DFT results

NaCaInBr₆ (space group No. 163); r2SCAN+rVV10; formation enthalpy: -1.6 eV atom⁻¹